Simulation summary

crystal, symmetry, functional, remark, result
orthorhombic Li2HgSiSe2Te2, Fmm2, r2SCAN, without LO-TO splitting, maximum zone-center phonon frequency (no LO-TO splitting) 404 cm-1
trigonal Nb6CN2, P312, r2SCAN, -, V/N 13.6 Å³/atom